Calculated properties

According to r2SCAN+rVV10, a surface Pt atom (bonded to 9 Pt, and to Cl and Ti of the adsorbate; 0.1 Å above the adsorbate-free surface's top heavy atom; one of 2 alike) beside the adsorbed product of the step TiCl4 → TiCl3* + Cl* on adsorbate-free Pt(111) (surface concentration Γ = 0.94 nm⁻²) (remark: the program warned about the relaxation's electronic state; the product may have lower forms) has a shortest Pt–Pt bond length of 2.77 Å, a largest bonded Pt–Pt distance of 2.87 Å, a Pt–Cl bond length to the adsorbate of 2.64 Å and a Pt–Ti bond length to the adsorbate of 2.95 Å.